DFT results

CuInGaO4 [R3m] by r2SCAN meta-GGA → electronic DOS in a window of about ±0.2 eV centered on the Fermi energy 0.151 states/eV per atom, spin polarization near the Fermi level -94.15 %, maximum local spin moment 0.690 Bohr magnetons
tantalum diselenide, 2D form by DFT (PBE) → electronic DOS in a window of about ±0.2 eV centered on the Fermi energy 0.597 states/eV per atom
Li2AgPb intermetallic [F-43m, No. 216] by SCAN → electronic DOS in a window of about ±0.2 eV centered on the Fermi energy 0.257 states/eV per atom, average v_F 10.51 10⁵ m/s
TaW3Mo3 intermetallic [Cm, No. 8] by DFT-LDA → electronic DOS in a window of about ±0.2 eV centered on the Fermi energy 0.462 states/eV per atom
hafnium monosilicide [Cmmm, No. 65] by DFT (PBE) → electronic DOS in a window of about ±0.2 eV centered on the Fermi energy 0.488 states/eV per atom
BiInO2Te [I4mm, No. 107] by r2SCAN meta-GGA → electronic DOS in a window of about ±0.2 eV centered on the Fermi energy 0.169 states/eV per atom
Ni2InSn [Fm-3m] by DFT (PBE) → electronic DOS in a window of about ±0.2 eV centered on the Fermi energy 0.336 states/eV per atom, average v_F 7.834 10⁵ m/s
MgY2NiAg intermetallic [Cmmm, No. 65], (100) biaxial strain, ε = +4.5% by BLYP → electronic DOS in a window of about ±0.2 eV centered on the Fermi energy 0.878 states/eV per atom, elastic strain energy 28.13 meV atom⁻¹, mean in-plane stress (negative in compression) 3.735 GPa
HfSnTe4 [P-3m1] by LDA (VWN) → electronic DOS in a window of about ±0.2 eV centered on the Fermi energy 0.376 states/eV per atom
Ga5PSb4 [P4/mmm, No. 123] by rev-vdW-DF2 (remark: doubtful) → electronic DOS in a window of about ±0.2 eV centered on the Fermi energy 0.494 states/eV per atom
molybdenum rhenium sulfide (MoReS4), 2D form, +3% in-plane biaxial strain by WC → electronic DOS in a window of about ±0.2 eV centered on the Fermi energy 0.572 states/eV per atom
C15 KBi2, (001) biaxial strain, ε = +1.2% by DFT (PBEsol) (remark: doubtful) → electronic DOS in a window of about ±0.2 eV centered on the Fermi energy 0.605 states/eV per atom
Ga4As2NSb [Pm, No. 6] by LAK → electronic DOS in a window of about ±0.2 eV centered on the Fermi energy 0.076 states/eV per atom
titanium nitride by optB88-vdW → electronic DOS in a window of about ±0.2 eV centered on the Fermi energy 0.429 states/eV per atom, average v_F 6.938 10⁵ m/s, Voigt–Reuss–Hill shear modulus 191.1 GPa, polycrystalline Young's modulus (Hill) 469.4 GPa, elastic constant C11 599.6 GPa, elastic constant C12 132.0 GPa; vs measured: shear modulus 192 GPa (cubic), Young's modulus 350 GPa, C11 625 GPa (cubic), C12 165 GPa (cubic)
Ti2CN [P-3m1, No. 164], +2.25% [0001] uniaxial strain by DFT-LDA → electronic DOS in a window of about ±0.2 eV centered on the Fermi energy 0.406 states/eV per atom, average v_F 3.812 10⁵ m/s
ZrTe [Fm-3m] by DFT (PBEsol) → electronic DOS in a window of about ±0.2 eV centered on the Fermi energy 0.974 states/eV per atom